Computed values

formula & symmetry & functional & fraction of tin s states at the valence band edge [%] \\
\hline
tetragonal CsSn2Br5 & I4/mcm, #140 & r²SCAN+rVV10 & 24 \\
tetragonal SnBr2 & P4_2/mnm, #136 & r²SCAN+rVV10 & 35 \\